Simulation summary

rhombohedral FeV(BO3)2 (space group #148) / r²SCAN+U / E_f -2.42 eV/atom
tetragonal AgCd2AlTe4 (space group #121) / HSE / E_f -0.55 eV/atom
monoclinic Na5LiBi3 (space group #5) / r²SCAN / E_f -0.48 eV/atom
tetragonal NaCu4GaO4 (space group #88) / r²SCAN / E_f -0.98 eV/atom